Simulation summary

* BiGaO3 (R3c), neutral Bi-on-Ga antisite, 30-atom cell, from the pure elements: MACE-MPA-0 (machine-learned potential) formation enthalpy 3.32 eV
* Cs2AgGaCl6 (P-3m1, #164): GGA-PBE (remark: doubtful) harmonic average of the effective mass of holes over crystal directions 4.806 m₀